Simulation summary

Measurements on AgGaSe2 (I-42d) find a band gap of 1.83 eV (direct). Within GLLB-SC, chalcopyrite silver gallium selenide is found to have a calculated direct gap Eg,dir of 1.112 eV.